First-principles data

Hf3S8Sn, 2D form by PBE → ionization potential (IP) 6.66 eV
Re3Te2Se2Br, sheet, +0.5% biaxial strain in its plane by PBEsol → ionization potential (IP) 5.95 eV
BiHgS2Se, 2D form by PBEsol → ionization potential (IP) 5.06 eV
WSSe, sheet by PBE (remark: doubtful) → ionization potential (IP) 5.76 eV
SnO (tin monoxide), 2D form by HSE06@PBE → ionization potential (IP) 6.01 eV
As2GeSTe3, 2D form, at the lattice parameters of GeSb2STe3 by LDA (remark: doubtful) → ionization potential (IP) 5.44 eV
ZrTiSn2S8, sheet by optB88-vdW → ionization potential (IP) 6.86 eV
MoS6W2, 2D form, +2.4% in-plane uniaxial strain perpendicular to the shortest lattice vector by PBE → ionization potential (IP) 5.79 eV